Computed values

MgMn6Sn6 in P6/mmm, #191, (10-11) facet | r²SCAN | E_surf: 0.84 J/m^2
Ta2BN in Cmcm, #63 | r²SCAN | E_form: -1.02 eV atom⁻¹
ScSbTe3 in Pnma, #62 | r²SCAN+rVV10 | ρ_calc: 5.60 g/cm3 | E_compound − E_competing phases: 23 meV/atom | crystal binding energy relative to isolated atoms: 3.64 eV atom⁻¹
TaNb2C2 in C2/c, #15 | r²SCAN | K0: 243 GPa
La4IrAl in F-43m, #216 | r²SCAN | E_form: -0.51 eV atom⁻¹
Pb3SnTe4 in P4/mmm, #123 | r²SCAN+rVV10 | magnetic moment per atom: 0.00 Bohr magnetons per atom
Pd2In3 in P-3m1, #164 | r²SCAN | line resistivity at 8 nm linewidth and 300 K (square cross-section, r2SCAN): 21.0 uOhm cm
Hf4Os3Ir in Im-3m, #229, (111) facet | r²SCAN | E_surf: 2.77 J/m^2